DFT results

[r²SCAN] monoclinic HfO2 (P21/c), Hg on Hf's site, net spin 1 μB at charge -1 and 0 μB at charge -2 (remark: such energies were too low in their lab check): photon energy of vertical emission on electron capture at charge -1, if radiative = 2.85 eV, E_abs for electron photoemission to the conduction band from q = -2 (vertical) = 4.30 eV
[DD-RSH-CAM] C (No. 227), point defect Ti_i (remark: a lower state may be missing; not converged with the cell's size; less sure for a partly filled d or f shell; a charge may not be stable; this method missed its lab check): (0/−1) CTL above the VBM = 4.15 eV, (0/−1) CTL below the CBM = 1.41 eV, (−1/−2) CTL above the VBM = 4.37 eV, (−1/−2) CTL below the CBM = 1.19 eV